{"compound": "rhombohedral intermetallic Ti₃Co₄Cu", "space_group": "R3̄m, no. 166", "method": "r2SCAN, with a core hole", "average Co 2p3/2 core-electron binding energy (CEBE) in the core-hole approach [eV]": 778.48, "site-to-site spread in Co 2p3/2 binding energy (max − min) [eV]": 0.27}
{"compound": "rhombohedral intermetallic CrFeCo₄Al₂", "space_group": "R3̄m, no. 166", "method": "r2SCAN, with a core hole", "average Co 2p3/2 core-electron binding energy (CEBE) in the core-hole approach [eV]": 778.09, "site-to-site spread in Co 2p3/2 binding energy (max − min) [eV]": 0.02}